Computed values

Pd3Si2(010) surface in P21/m, no. 11
functional: r²SCAN
surface energy: 1.30 J/m²

Ta2NbRe2(112) surface in I4/mmm, no. 139
functional: r²SCAN
surface energy: 3.46 J/m²